According to r2SCAN with HSE06 band edges, a V_Mg center in double perovskite barium magnesium tungstate [No. 225] (at the chemical potential limit most favorable to the defect) has a ΔEf(q = -2) with the Fermi energy at the VBM of 5.33 eV. According to r2SCAN+rVV10 with HSE06 band edges, F on Se's site in SrCaTeSe [R3m] (in the growth that favours it most) has a ΔEf(q = +1) with the Fermi energy at the VBM of -0.86 eV. At the r2SCAN with HSE06 band edges level, a F_O center in Ruddlesden–Popper BaLa2In2O7 (Wyckoff position 8j (0.31, 0.31, 0.29), chemical potential limit giving the lowest defect formation energy) shows a ΔEf(q = +1) with the Fermi energy at the VBM of -1.96 eV, a ΔEf(q = 0) with the Fermi energy at the VBM of 1.99 eV and a ΔEf(q = -1) with the Fermi energy at the VBM of 4.69 eV. At the r2SCAN+rVV10 with HSE06 band edges level, a V_Se center in antifluorite sodium selenide (at the chemical potential limit most favorable to the defect) (remark: further charges may be stable) shows a ΔEf(q = +2) with the Fermi energy at the VBM of -2.81 eV, a ΔEf(q = +1) with the Fermi energy at the VBM of -1.56 eV and a ΔEf(q = 0) with the Fermi energy at the VBM of 0.76 eV. According to r2SCAN with HSE06 band edges, a Ni_Ga center in calcium gallate [No. 33] (lattice site 4a (0.15 0.24 0.35), growth environment most favourable for its incorporation) (remark: further charges may be stable) has a ΔEf(q = +1) with the Fermi energy at the VBM of -0.04 eV, a ΔEf(q = 0) with the Fermi energy at the VBM of 1.15 eV, a ΔEf(q = -1) with the Fermi energy at the VBM of 4.07 eV and a ΔEf(q = -2) with the Fermi energy at the VBM of 9.28 eV. At the r2SCAN+rVV10 with HSE06 band edges level, a Ni_Ga center in Ga2TeS2 [No. 109] (at the chemical potential limit most favorable to the defect) shows a ΔEf(q = +1) with the Fermi energy at the VBM of 1.76 eV, a ΔEf(q = 0) with the Fermi energy at the VBM of 1.56 eV, a ΔEf(q = -1) with the Fermi energy at the VBM of 2.38 eV, a ΔEf(q = -2) with the Fermi energy at the VBM of 4.80 eV and a ΔEf(q = -3) with the Fermi energy at the VBM of 7.87 eV. According to r2SCAN with HSE06 band edges, a P_Si center in two-layer pseudowollastonite (calcium metasilicate) (lattice site 4e (0, 0.84, 0.25), growth environment where the defect forms most readily) has a ΔEf(q = +1) with the Fermi energy at the VBM of -3.18 eV and a ΔEf(q = -1) with the Fermi energy at the VBM of 6.39 eV. At the r2SCAN with HSE06 band edges level, a Sn_Bi center in AgBiSCl2 [No. 63] (at the chemical potential limit most favorable to the defect) shows a ΔEf(q = 0) with the Fermi energy at the VBM of 1.15 eV and a ΔEf(q = -1) with the Fermi energy at the VBM of 1.16 eV.